We ran r²SCAN+rVV10 on BaSi2PN5 [P212121] and found that its volume is 12.1 Å^3/atom.
When BiCu₇O₁₂ [Im3̄] is calculated with r²SCAN+U, the volume is 9.7 Å^3/atom.
We ran r2SCAN meta-GGA on Na₂O₁₂Sb₅ [R3] and found that its volume is 13.6 Å^3/atom.
When Pt₃Sb₄Zr₃ [I4̄3d] is calculated with r2SCAN meta-GGA, the volume is 21.1 Å^3/atom.